First-principles data

Task: estimate the MS-PBEl result for neutral V_P in LaHfP2 (R-3m, #166) (28-atom simulation cell).
Answer: electronic density of states near the Fermi level (within about 0.4 eV) 0.377 states/eV per atom

Task: estimate the DFT-r2SCAN result for Bi substituting for Zr (site 1 of 2) in Zr3Ti5N8 (R-3m) (11.1% Bi).
Answer: electronic density of states near the Fermi level (within about 0.4 eV) 0.390 states/eV per atom